First-principles data

(10-10) TaTiC2 surface (R-3m), film 5.4 angstroms in thickness
functional: DFT-PBEsol
E_surf: 4.2 J/m2

(11-20) ordered SnS0.5Se0.5 surface (R-3m), film 10.5 angstroms in thickness
functional: DFT-PBE
E_surf: 0.4 J/m2

(111) antifluorite Rh2P surface, film 12.7 angstroms in thickness
functional: DFT-PBEsol
E_surf: 1.9 J/m2

(110) CoFe4 surface (I4/m), film 13.3 angstroms in thickness
functional: MEAM (force field)
E_surf: 2.5 J/m2